We ran evGW0@PBEsol on CaCd₂ZnSe₄ (space group R3m) (pressure: 2 GPa) and found that its computed minimum direct energy gap is 1.852 eV. We ran DFT-PBEsol on PbAg₂Se₂ (space group P-3m1) and found that its bulk modulus B0 is 62 GPa.